formula & system & theory & remark & NQCC C_Q for Ga-71 [MHz] \\
\hline
reduced-density amorphous InGaZnO$_4$ (ρ = 4.75 g cm⁻³) & Ga atom (bonded to 4 O; 3.70 Å from the defect) at an O vacancy (charge 0; the missing O was bonded to 2 In, 1 Ga and 1 Zn; nearest metals Ga at 2.0 Å, Zn at 2.5 Å, In at 2.6 Å, In at 2.9 Å and Zn at 3.3 Å) & HSE06 on r2SCAN geometries & such values missed their lab check; a learned potential made the glass & 21.3 \\